Simulation summary

At the rMS-RPBEl level, LiLa2CuO2Te2 in P-4m2, no. 115 (remark: doubtful) shows an effective mass of electrons of 0.47 m0. According to rVV10, Ag2HfCl6 in P-31m, no. 162 has an effective mass of electrons of 0.68 m0. At the TM level, K2MgSiS4 in I-42m, no. 121 shows an effective mass of electrons of 0.58 m0. At the r²SCAN+rVV10 level, ordered In0.2Al0.8N in R-3m, no. 166 shows an effective mass of electrons of 0.54 m0. At the vdW-DF-cx level, TlNO3 in R3m, no. 160 (remark: doubtful: it relaxed to a cell whose proportions differ from the given one's by over 8%) shows an effective mass of electrons of 1.55 m0. According to r2SCAN meta-GGA, Li3Ti3Ir3SnSi2 in Imm2, no. 44 (remark: doubtful) has an effective mass of electrons of 0.77 m0. According to r2SCAN meta-GGA, NaZnCl3 in R-3, no. 148 has an effective mass of electrons of 0.42 m0. At the HISS level, AgHfNbO5 in C2/c, no. 15 shows an effective mass of electrons of 0.52 m0. According to HSE06 hybrid DFT, KMgAgTe2 in I-4m2 has an effective mass of electrons of 0.19 m0. According to HSE06 hybrid DFT, NaCuHgHfSSe3 in P1 has an effective mass of electrons of 0.52 m0. According to r²SCAN+D3(BJ), ordered Mg0.5Cd0.5Te0.75S0.25 in Cm, no. 8 has an effective mass of electrons of 0.18 m0. According to HSE06 hybrid DFT, K2TiCl2I4 in C2/m, no. 12 (remark: doubtful) has an effective mass of electrons of 1.61 m0. At the HSE06 hybrid DFT level, ZrSn3S5Se3 in R3m shows an effective mass of electrons of 0.42 m0. According to WC, HfTeH2 in I4mm has an effective mass of electrons of 0.39 m0. At the r²SCAN+D3(BJ)+SOC level, Sb3ScSe2S2Te2 in Cm, no. 8 shows an effective mass of electrons of 0.22 m0. According to r2SCAN meta-GGA, Ba2La4S7O in R3m has an effective mass of electrons of 0.71 m0. According to PBEsol+D4, NaBrCl2 in P63/mmc, no. 194 has an effective mass of electrons of 0.61 m0. According to mBEEF, CsInI2 in R-3m, no. 166 has an effective mass of electrons of 0.55 m0. At the r2SCAN meta-GGA level, Ga4BAs5 in I-4, no. 82 (remark: doubtful) shows an effective mass of electrons of 0.17 m0. At the GGA-PBEsol level, CsPbTlCl6 in P312, no. 149 shows an effective mass of electrons of 1.70 m0. According to r²SCAN+D3(BJ)-ATM, TiSi5C6 in P3m1 has an effective mass of electrons of 1.20 m0. According to r²SCAN+D3(BJ), Ga2Te5 in Cmc21, no. 36 has an effective mass of electrons of 0.31 m0. At the r2SCAN meta-GGA level, CuFe2IO6 in R3, no. 146 (remark: doubtful) shows an effective mass of electrons of 3.76 m0. According to r2SCAN meta-GGA, AgAlSiS4 in I-4, no. 82 has an effective mass of electrons of 0.36 m0.